r2SCAN ΔSCF on r2SCAN+rVV10 geometries predicts that a surface Al atom (bonded to 3 N and F; 1.8 Å below the adsorbate-free surface's top heavy atom) beside intact adsorbed InMe3 on AlN(0001) with 3/4 ML of F (1 ML = one per top-layer Al atom) (surface coverage 1.00 nm⁻²) (remark: its lab check passed, but had no case like this; the slab has an unscreened polarization field; partly dissociated, with a bond stretched by over 18%; the slab's own field lowers the top's lines by roughly 0.55 eV against the substrate's; its calibration, in a metal, may not carry over; at best metastable, as a reacted form is lower; a bond of the surface opens) has a core-level Al 2p3/2 binding energy (from the vacuum level of the adsorbate-free surface, calibrated to one measured line) of 80.92 eV. PBEsol ΔSCF on r2SCAN+rVV10 geometries gives a surface Al atom (bonded to 3 O, and to O of the adsorbate; 0.3 Å above the adsorbate-free surface's top heavy atom; one of 3 alike) beside intact adsorbed Ti(OMe)4 on clean α-Al2O3(0001) surface (surface coverage 0.73 nm⁻²) (remark: its lab check passed, but had no case like this; its calibration, in a metal, may not carry over) a core-level Al 2p3/2 binding energy (from the vacuum level of the adsorbate-free surface, calibrated to one measured line) of 78.43 eV.